Simulation summary

Formula & Symmetry & Theory & Remark & Electron effective mass m* [m_e] \\
\hline
Cs$_{2}$ZrCl$_{6}$ (cesium zirconium chloride) & P$\bar{3}$m1, trigonal & HSE12+SOC & doubtful & 2.54 \\
KNa2TlBr3Cl & Pm & HSE03 & - & 0.72 \\
Sr2SiO4 & Fddd & MS0 & - & 0.44 \\
CuAgCoBr4 & I-4 & DFT (PBEsol) & doubtful: two programs disagree under PBEsol & 6.28 \\
Cs$_{2}$SeF$_{4}$Cl$_{2}$ & I4/m, tetragonal & TPSS & doubtful & 2.16 \\
CaCdBr$_{2}$ (calcium cadmium bromide) & R$\bar{3}$m, rhombohedral & DFT-LDA & - & 0.37 \\
CsYTe2 & P-3m1 & r2SCAN meta-GGA & - & 0.50 \\
Au$_{2}$CdI$_{4}$ (gold cadmium iodide) & I$\bar{4}$2m, tetragonal & r2SCAN+rVV10 & - & 0.18 \\
Rb$_{4}$AuHCl$_{2}$ & P2/m, monoclinic & r2SCAN+D3(BJ)-ATM & doubtful & 0.49 \\
Ga4Br3Cl & Cm & HSE06+D3(BJ) & - & 0.20 \\
triclinic AgInSe$_3$SnTe & #1 & PBEsol+D3(BJ) & - & 0.10 \\
Ca3SiO5 & P-43m & DFT-LDA & - & 0.44 \\
LaLu$_{3}$S$_{4}$F$_{4}$ & Imm2, orthorhombic & r2SCAN-L & - & 0.44 \\
Mg5Se2Te3 & I-4m2 & r2SCAN+D4 & - & 0.22 \\
RbCdAsF$_{6}$ & P312, trigonal & r2SCAN meta-GGA & doubtful & 3.31 \\
Fr$_{3}$ScF$_{6}$ (francium scandium fluoride) & I4/m, tetragonal & DFT (PBEsol) & - & 0.39 \\
YLuAt$_{6}$ & Amm2, orthorhombic & rVV10 & - & 0.54 \\
Li$_{2}$TlPO$_{4}$ & I$\bar{4}$2m, tetragonal & HSEsol & - & 0.70 \\
Mg$_{4}$ZnTe$_{5}$ (magnesium zinc telluride) & R3m, rhombohedral & DFT-LDA & - & 0.14 \\
LuSbI6 & C2 & rVV10 & - & 0.82 \\
Ga7P4As2Sb & R3m & AK13 & - & 0.24 \\
KIrSe$_{2}$ (potassium iridium selenide) & P$\bar{3}$m1, trigonal & TM & - & 0.36 \\
ZnHfO$_{3}$ (zinc hafnium oxide) & R$\bar{3}$, rhombohedral & SCAN+rVV10 & doubtful: the cell isn't fully relaxed & 0.40 \\
Tl$_{2}$PbGeBr$_{6}$ & R3, rhombohedral & BLYP & - & 0.45 \\
PtGeS & P2$_{1}$3, cubic & r2SCAN meta-GGA & - & 1.59 \\
Mg$_{4}$ZnO$_{5}$ (magnesium zinc oxide) & C2/m, monoclinic & DFT (PBEsol) & - & 0.32 \\
Ga$_{4}$PAs$_{2}$Sb & Pmm2, orthorhombic & DFT (PBEsol) & doubtful: the gap is so narrow that the bands may be inverted & 0.03 \\
SiBiTe$_{3}$ & R$\bar{3}$, rhombohedral & rVV10 & - & 0.10 \\
Zn$_{4}$S$_{2}$SeTe & I$\bar{4}$2m, tetragonal & vdW-DF3-opt2 & - & 0.12 \\
Ca$_{3}$SrO$_{4}$ (calcium strontium oxide) & Cmmm, orthorhombic & optPBE-vdW & doubtful & 0.58 \\
Cd3HgZn3Te7 & R3m & r2SCAN meta-GGA & - & 0.08 \\
SrZn$_{2}$O$_{3}$ (strontium zinc oxide) & Immm, orthorhombic & optB86b-vdW & - & 0.28 \\